Calculated properties

## the gas-phase abstraction Rh(EtCp)(chd) + OH → Rh(cyclo[CH2CHCHCHCHCH])(EtCp) + H2O, chd: 1,3-cyclohexadiene
PW6B95-D3(BJ)//ωB97X-D3(BJ) results
remark: the same calculation in ωB97M-V missed its lab check on transition metals' reaction enthalpies
reaction enthalpy at 298 K: -154.6 kJ/mol

## gas-phase reaction VCl4 + HCOOH → V(HCOO)Cl3 + HCl
CCSD(T)//ωB97X-D3(BJ) results
remark: the same calculation in ωB97M-V missed its lab check on transition metals' reaction enthalpies
reaction enthalpy at 298 K: 15.3 kJ/mol

## gas-phase reaction cyclo[CH2CH2CHCHCHCHCHCH] → cyclo[CCCH2CH2CHCHCHCH] + H2
ωB97M-V//PBE0-D3(BJ) results
remark: not checked against measurements
reaction enthalpy at 298 K: 139.6 kJ/mol

## oxidative addition reaction [Rh(acac)] + H2S → [RhH(acac)(SH)] in the gas phase, acac: acetylacetonate
PW6B95-D3(BJ)//ωB97X-D3(BJ) results
remark: the same calculation in ωB97M-V missed its lab check on transition metals' reaction enthalpies; a ground state's spin is unsure
reaction enthalpy at 298 K: -145.1 kJ/mol

## gas-phase protolysis Si(CH3)3(N(CH3)2) + CH3CH2OH → Si(CH3)2(N(CH3)2)(OCH2CH3) + CH4
r²SCAN-D4//ωB97X-D3(BJ) results
reaction enthalpy at 298 K: -123.4 kJ/mol

## the gas-phase protolysis WH2Cp2 + CH3C(O)OH → WH(CH3C(O)O)Cp2 + H2
r²SCAN-D4//ωB97X-D3(BJ) results
remark: the same calculation in ωB97M-V missed its lab check on transition metals' reaction enthalpies
reaction enthalpy at 298 K: -23.4 kJ/mol

## gas-phase oxidative addition NbCp(CO)3 + CH4 → NbH(CH3)Cp(CO)3
PBE0-D3(BJ)//ωB97X-D3(BJ) results
remark: the same calculation in ωB97M-V missed its lab check on transition metals' reaction enthalpies
reaction enthalpy at 298 K: 6.2 kJ/mol

## gas-phase ligand exchange between PtF6 and TiCl4 to form PtClF5 and TiCl3F
PBE0-D3(BJ)//ωB97X-D3(BJ) results
remark: not checked against measurements; strong spin-orbit coupling is left out
reaction enthalpy at 298 K: -102.0 kJ/mol